When neutral Mo on the Zr site in ZrMo2N3 (P63/mcm, no. 193) (relative to the pure elements, supercell of 36 atoms) is calculated with WC (remark: doubtful: it includes the strain energy of another functional's geometry), the E_form is 1.87 eV. We ran LDA on the neutral N self-interstitial in H2HgNCl (Pmma, no. 51) (relative to the pure elements, supercell of 40 atoms) (remark: doubtful: it includes the strain energy of another functional's geometry) and found that its E_form is 2.01 eV.